First-principles data

Q: What does r2SCAN give for Au<sub>3</sub>GaSn in No. 11?
A: The spectral extent of optical hyperbolicity is 0.00 eV and the mean ε2 over 800–2500 nm (interband only, no Drude term) is 50.

Task: estimate the r2SCAN+rVV10 result for SnIrS<sub>3</sub> in No. 11.
Answer: spectral extent of optical hyperbolicity 0.06 eV and mean ε2 over 800–2500 nm (interband only, no Drude term) 7.9